Calculated properties

According to r2SCAN, PbGeF₈ (Cmmm, orthorhombic) has a D_calc of 5.51 g/cm³, a signed distance to the hull of all other phases (positive above) of 8 meV per atom and a cohesive energy of 3.66 eV atom⁻¹.

According to r2SCAN, LiOsMoO6 (P1) has a D_calc of 5.94 g/cm³, a signed distance to the hull of all other phases (positive above) of 172 meV per atom and a cohesive energy of 5.21 eV atom⁻¹.

According to r2SCAN, ScZnGa₂ (P4/mmm, tetragonal) has a D_calc of 6.29 g/cm³, a signed distance to the hull of all other phases (positive above) of 0 meV per atom, a cohesive energy of 3.30 eV atom⁻¹ and a total density of states (TDOS) at EF of 0.27 per eV per atom.

At the r²SCAN+rVV10 level, Tl₃TmTe₆ (Cm, monoclinic) shows a D_calc of 7.65 g/cm³ and a signed distance to the hull of all other phases (positive above) of 52 meV per atom.

According to r²SCAN+U+rVV10, MnRuCl₆ (R3, rhombohedral) has a D_calc of 3.28 g/cm³ and a signed distance to the hull of all other phases (positive above) of 3 meV per atom.

According to r²SCAN+rVV10, Ge₃O₄F₄ (P2/m, monoclinic) has a D_calc of 5.25 g/cm³, a signed distance to the hull of all other phases (positive above) of 34 meV per atom and a cohesive energy of 4.64 eV atom⁻¹.

At the r²SCAN+U level, Rb₂CoF₆ (Fm-3m, cubic) shows a D_calc of 3.82 g/cm³ and a signed distance to the hull of all other phases (positive above) of -81 meV per atom.

According to r²SCAN+rVV10, KF₂ (R-3m, rhombohedral) has a D_calc of 2.72 g/cm³, a signed distance to the hull of all other phases (positive above) of 59 meV per atom and a cohesive energy of 2.90 eV atom⁻¹.